Calculated properties

Compound & Functional & BDE at 298 K [kJ mol⁻¹] & ΔS$_{rxn}$ at 298 K and 1 bar [J/(mol K)] \\
\hline
gas-phase reaction ZnHI → ZnH + I & PBE0-D3(BJ) & 328.3 & 120 \\